DFT results

With r²SCAN+rVV10, we obtain for C$_{20}$H$_{20}$F$_{6}$PS$_{12}$ (space group P1, triclinic) a 450 nm reflectance of 15 %, a 550 nm reflectance of 13 %, a 633 nm reflectance of 10 % and a 650 nm reflectance of 10 %. Calculations on La$_{6}$RuSb$_{2}$ (space group P-62m, hexagonal) with r²SCAN+rVV10 yield a nearest-neighbour bond length d(La–Ru) of 2.94 angstrom and a nearest-neighbour bond length d(La–Sb) of 3.37 angstrom. Calculations on Rb$_{3}$TiSe$_{3}$ (space group C2/m, monoclinic) with r²SCAN+rVV10 yield an E$_{hull}$ of 9 meV per atom, an atomisation energy per atom of 3.63 eV atom⁻¹ and a calculated density of 3.75 g/cm³. With r²SCAN, we obtain for CuMn$_{2}$GeS$_{4}$ (space group I-42m, tetragonal) a L* (CIELAB colour) of 55, a CIELAB a* of 6, a yellowness (b*) of -5 and a metric chroma C*$_{ab}$ of 8.